1. Ti2PdAg (Fm-3m), on the lattice of Sc2PdAg: DFT-r2SCAN mean distance to the nearest neighbour 2.907 Å, mean distance from the Ti site to its 8 nearest neighbours 2.907 Å
2. CaSc2SnO6 (R3), on the lattice of CaY2SnO6: DFT-r2SCAN mean distance to the nearest neighbour 2.145 Å, mean distance from the Sc site to its 6 nearest neighbours 2.220 Å
3. Al2 Li1 Y3 (P4/mmm), with the lattice vectors of Sc3LiAl2: DFT-r2SCAN mean distance to the nearest neighbour 2.948 Å, mean distance from the Y site to its first shell of neighbours 3.087 Å
4. As1 Mo3 P2 (P-6m2), with the lattice vectors of Ta3AsP2: DFT-r2SCAN mean distance to the nearest neighbour 2.540 Å, mean distance from the Mo site to its 6 nearest neighbours 2.561 Å
5. Ag1 As1 Cs2 (Cmcm), +4.5% (001) biaxial strain, out-of-plane dimension fixed: DFT-r2SCAN mean distance to the nearest neighbour 3.225 Å, shortest distance from Ag to its first shell of neighbours 2.559 Å, longest distance from Ag to its first shell of neighbours 2.559 Å
6. rutile stannic oxide, [001], [110] shear strain component = +2.4%: DFT-HSE06 mean distance to the nearest neighbour 2.052 Å, shortest distance from Sn to its first shell of neighbours 2.046 Å, longest distance from Sn to its first shell of neighbours 2.074 Å
7. lutetium(III) sulfide (Lu2S3) (Fddd), with the lattice vectors of Y2S3: DFT-PBEsol mean distance to the nearest neighbour 2.665 Å, mean distance from the Lu site to its 6 nearest neighbours 2.703 Å
8. ordered Cs1.5K0.5AuP (Pm), with the lattice vectors of Cs3KAg2P2: DFT-r2SCAN mean distance to the nearest neighbour 2.998 Å, mean distance from the Au site to its 2 nearest neighbours 2.409 Å
9. cubic cadmium selenide (F-43m), +3% strain along [110], no Poisson relaxation: DFT-HSE06 mean distance to the nearest neighbour 2.680 Å, shortest distance from Cd to its first shell of neighbours 2.680 Å, longest distance from Cd to its first shell of neighbours 2.695 Å
10. F5 Ga1 K2 (P4/mmm), with the lattice vectors of K2AlF5: DFT-r2SCAN mean distance to the nearest neighbour 2.096 Å, mean distance from the Ga site to its 6 nearest neighbours 1.864 Å
11. ordered Hf0.75Ti0.25RhP (P-43m), with the lattice vectors of Hf3TiRh4As4: DFT-HSE06 mean distance to the nearest neighbour 2.568 Å, mean distance from the P site to its 4 nearest neighbours 2.591 Å
12. ordered ZrWAl0.75Ga0.25 (Amm2), with the lattice vectors of Zr4Nb4Al3Ga: DFT-PBEsol mean distance to the nearest neighbour 2.764 Å, mean distance from the W site to its 8 nearest neighbours 2.745 Å
13. B3 beryllium sulphide, +2% strain along [001], no Poisson relaxation: DFT-r2SCAN mean distance to the nearest neighbour 2.124 Å, shortest distance from S to its first shell of neighbours 2.124 Å, longest distance from S to its first shell of neighbours 2.124 Å
14. wurtzite magnesium telluride, [11-20], [1-100] shear strain component = +4.5%: DFT-r2SCAN mean distance to the nearest neighbour 2.791 Å, shortest distance from Te to its first shell of neighbours 2.791 Å, longest distance from Te to its first shell of neighbours 2.809 Å
15. B2 nickel monoaluminide (Pm-3m), [001], [110] shear strain component = +2.25%: DFT-r2SCAN mean distance to the nearest neighbour 2.453 Å, shortest distance from Ni to its first shell of neighbours 2.453 Å, longest distance from Ni to its first shell of neighbours 2.506 Å
16. ordered Ga0.5Al0.5N (P3m1), +2.4% (10-10) biaxial strain, out-of-plane dimension fixed: DFT-r2SCAN mean distance to the nearest neighbour 1.933 Å, shortest distance from Ga to its first shell of neighbours 1.957 Å, longest distance from Ga to its first shell of neighbours 2.005 Å
17. SrO (P42/mnm), on the lattice of BaO: DFT-r2SCAN mean distance to the nearest neighbour 2.518 Å, mean distance from the Sr site to its 4 nearest neighbours 2.566 Å
18. Ru2 Si1 (I4/mmm), with the lattice vectors of Pt2Si: DFT-PBEsol mean distance to the nearest neighbour 2.463 Å, mean distance from the Ru site to its 10 nearest neighbours 2.691 Å
19. Ga1 Ge1 In1 N4 Zn1 (Pm), with the lattice vectors of ZnInGaSnN4: DFT-r2SCAN mean distance to the nearest neighbour 1.950 Å, mean distance from the Ge site to its 4 nearest neighbours 1.944 Å
20. Ba1 O4 (P2/m), with the lattice vectors of CaO4: rVV10 mean distance to the nearest neighbour 1.601 Å, mean distance from the Ba site to its 10 nearest neighbours 2.476 Å
21. Ge2 Si1 (P-3m1), +1.5% (0001) biaxial strain, out-of-plane dimension fixed: DFT-r2SCAN mean distance to the nearest neighbour 2.430 Å, shortest distance from Ge to its first shell of neighbours 2.415 Å, longest distance from Ge to its first shell of neighbours 2.461 Å
22. tetragonal potassium azide, -3% strain along [100], no Poisson relaxation: DFT-r2SCAN mean distance to the nearest neighbour 1.605 Å, shortest distance from N to its first shell of neighbours 1.175 Å, longest distance from N to its first shell of neighbours 1.175 Å
23. Hg2Cd3S4Se (R3m), +3% biaxial strain in the (0001) plane, other dimensions held: DFT-r2SCAN mean distance to the nearest neighbour 2.610 Å, shortest distance from Hg to its first shell of neighbours 2.604 Å, longest distance from Hg to its first shell of neighbours 2.683 Å
24. body-centered cubic molybdenum, +1.6% (111) biaxial strain, out-of-plane dimension fixed: DFT-r2SCAN mean distance to the nearest neighbour 2.728 Å, shortest distance from Mo to its first shell of neighbours 2.728 Å, longest distance from Mo to its first shell of neighbours 2.766 Å
25. ordered Hg0.25Zn0.75Se (P3m1), with the lattice vectors of HgZn3S4: DFT-r2SCAN mean distance to the nearest neighbour 2.359 Å, mean distance from the Se site to its 4 nearest neighbours 2.396 Å
26. Co3 Ge1 (Pm-3m): DFT-r2SCAN mean distance to the nearest neighbour 2.540 Å, lattice constant a 3.592 Å, mean distance from the Co site to its 12 nearest neighbours 2.540 Å
27. NbPt3S8 (P-3m1), on the lattice of NbSn3S8: r2SCAN+rVV10 mean distance to the nearest neighbour 2.435 Å, mean distance from the Pt site to its 6 nearest neighbours 2.429 Å
28. As1 Ge1 Ru2 Sr1 (I4mm), +3% (001) biaxial strain, out-of-plane dimension fixed: DFT-r2SCAN mean distance to the nearest neighbour 2.648 Å, shortest distance from As to its first shell of neighbours 2.450 Å, longest distance from As to its first shell of neighbours 2.450 Å
29. ordered Cs0.5Rb1.5KAs (P3m1), +2% strain along [0001], no Poisson relaxation: DFT-r2SCAN mean distance to the nearest neighbour 3.557 Å, shortest distance from As to its first shell of neighbours 3.407 Å, longest distance from As to its first shell of neighbours 3.905 Å
30. Cd1 Fr2 H4 (I4/mmm), with the lattice vectors of Fr2MgH4: DFT-r2SCAN mean distance to the nearest neighbour 2.336 Å, mean distance from the Cd site to its 6 nearest neighbours 2.097 Å
31. ordered Au2Sn0.5Si0.5Bi2 (Pm), +1.5% (001) biaxial strain, out-of-plane dimension fixed: DFT-PBEsol mean distance to the nearest neighbour 2.708 Å, shortest distance from Si to its first shell of neighbours 2.408 Å, longest distance from Si to its first shell of neighbours 2.517 Å
32. Ca1 Sn2 (P-3m1), +4.5% strain along [11-20], no Poisson relaxation: DFT-r2SCAN mean distance to the nearest neighbour 3.018 Å, shortest distance from Ca to its first shell of neighbours 3.251 Å, longest distance from Ca to its first shell of neighbours 3.333 Å